Within PBE+U, InCuO (Cmme) (remark: doubtful) is found to have a density of states within about 0.2 eV of the Fermi energy of 0.053 states/eV per atom.